{"compound": "KGa2Sn2", "space_group": "I4/mmm", "method": "r²SCAN", "bulk modulus K [GPa]": 42}
{"compound": "B2TeO6", "space_group": "No. 148", "method": "r2SCAN+rVV10", "formation energy from the elements [eV per atom]": -1.84}
{"compound": "La3O4Br", "space_group": "No. 166", "method": "HSE", "calculated Eg [eV]": 4.91}
{"compound": "NbAuB", "space_group": "No. 63", "method": "r²SCAN", "formation energy from the elements [eV per atom]": -0.50}
{"compound": "Pd3Be2", "space_group": "No. 139", "method": "GGA-PBEsol", "resistivity ρ at 300 K [μΩ·cm]": 4.5}
{"compound": "Zr2Cu", "space_group": "I4/mcm", "method": "r²SCAN", "ρ [g cm⁻³]": 7.17, "decomposition energy ΔEd (compound minus competing phases) [meV atom⁻¹]": 18, "atomization energy per atom [eV per atom]": 5.20, "DOS at the Fermi level [per eV per atom]": 1.30}
{"compound": "CsMnAuTe2", "space_group": "Cmme", "method": "HSE", "calculated lowest direct bandgap [eV]": 2.51}
{"compound": "CsPoF5", "space_group": "No. 99", "method": "r²SCAN", "total magnetic moment per atom [Bohr magnetons per atom]": 0.00}
{"compound": "LiHg3", "space_group": "P63/mmc", "method": "isotropic Eliashberg theory in PBEsol", "superconducting transition temperature from isotropic Eliashberg theory [K]": 1.6, "observed": "superconducting temperature = 1.7 K (DO_19)"}
{"compound": "rhodium diarsenide", "space_group": "No. 14", "method": "r2SCAN+rVV10", "formation energy from the elements [eV per atom]": -0.58}
{"compound": "Ba3Ge2C6H3", "space_group": "No. 160", "method": "r²SCAN", "formation energy from the elements [eV per atom]": -0.37}
{"compound": "Mg2CdZn3", "space_group": "No. 194", "method": "r²SCAN", "ρ [g cm⁻³]": 5.66, "decomposition energy ΔEd (compound minus competing phases) [meV atom⁻¹]": 35, "atomization energy per atom [eV per atom]": 1.59, "DOS at the Fermi level [per eV per atom]": 0.24}